DFT results

According to DD-PBE0 on HSE06 geometries, F on O's site next to a vacancy of Zn in wurtzite ZnO [P63mc] (charge 0, spin 1/2, about C1 symmetry) has a total spin population on the F atoms of 0.00 electrons, a total spin population on the O atoms of 0.98 electrons and a total spin population on the Zn atoms of 0.02 electrons.
At the r²SCAN on HSE06 geometries level, a F–Mg defect pair (F_O–Mg_Si) in α-quartz silica [P3_221] (charge 0, spin 1/2, about C1 symmetry) (remark: HSE06, which gave the structure, may spread the hole too far) shows a total spin population on the F atoms of 0.00 electrons, a total spin population on the Mg atoms of -0.01 electrons, a total spin population on the O atoms of 1.02 electrons and a total spin population on the Si atoms of -0.01 electrons.
At the HSE06 hybrid DFT level, a vacancy–F defect pair (V_Ga–F_i) in wurtzite gallium nitride [P6_3mc] (charge -1, spin 1/2, about C1 symmetry) shows a total spin population on the F atoms of 0.02 electrons, a total spin population on the Ga atoms of -0.01 electrons and a total spin population on the N atoms of 0.99 electrons.
According to HSE06 hybrid DFT, a vacancy–F defect pair (V_Ge–F_i) in germanium-I (at the measured lattice, charge -2, spin 1/2, about C1 symmetry) (remark: probably depends on the cell's size; sensitive to the k-mesh) has a total spin population on the F atoms of 0.02 electrons and a total spin population on the Ge atoms of 0.97 electrons.
According to DD-PBE0 on HSE06 geometries, F on O's site next to interstitial H in monoclinic HfO2 [P21/c] (charge +1, spin 1/2, on the O site with 3 Hf at a mean 2.08 Å, about C1 symmetry) (remark: this charge is never the stable one) has a total spin population on the F atoms of 0.00 electrons, a total spin population on the H atoms of 0.01 electrons, a total spin population on the Hf atoms of 0.63 electrons and a total spin population on the O atoms of 0.36 electrons.
At the r²SCAN on HSE06 geometries level, a F–vacancy defect pair (F_O–V_In) in bixbyite indium oxide (charge -1, spin 1/2, on the In site with 6 O at a mean 2.19 Å, about C1 symmetry) (remark: this charge is never the stable one) shows a total spin population on the F atoms of 0.00 electrons, a total spin population on the In atoms of -0.02 electrons and a total spin population on the O atoms of 1.02 electrons.
According to r²SCAN on HSE06 geometries, F at the O position (F_O) in rutile (titanium dioxide) (charge 0, spin 1/2, about Cs symmetry) has a total spin population on the F atoms of 0.01 electrons, a total spin population on the O atoms of 0.01 electrons and a total spin population on the Ti atoms of 0.98 electrons.